{"compound": "SiHCl3 on am-SiO2 with a surface Si-CH3 concentration of 4.1×10¹⁴ cm⁻²", "system": "molecular adsorbate, areal density 0.69 nm⁻²", "method": "r²SCAN+rVV10", "remark": "not checked against measurements; one small patch, and a learned potential made the glass", "adsorbate binding energy Eb (more negative = stronger binding) [eV]": -0.44}